Computed values

In₂AlAs₃ [#156] | SevenNet-l3i5+D3(BJ) (machine-learned potential) | volume: 26.6 Å³/atom
L12 Fe₃Ni, uniaxial [001] strain of -1% | DFT (PBEsol) | total magnetic moment per atom: 1.50 Bohr magnetons per atom
CuRu₃ [#166] | SevenNet-l3i5 (machine-learned potential) | lowest zone-centre optic mode frequency (negative when imaginary): 80.49 1/cm
TaVS₂Se₂ [#156] | r2SCAN+rVV10 | total magnetic moment per atom: 0.14 Bohr magnetons per atom